CaAl$_{2}$S$_{4}$ [Fddd, no. 70]
functional: r2SCANh
formation energy: -1.67 eV per atom

SrCu$_{3}$As$_{2}$ [C2/m, no. 12]
functional: r²SCAN
formation energy: -0.50 eV per atom

CaCoIO$_{6}$ [P312, no. 149]
functional: r²SCAN
formation energy: -1.41 eV per atom

PmAg$_{3}$Te$_{3}$ [R$\bar{3}$, no. 148]
functional: HSE
formation energy: -0.75 eV per atom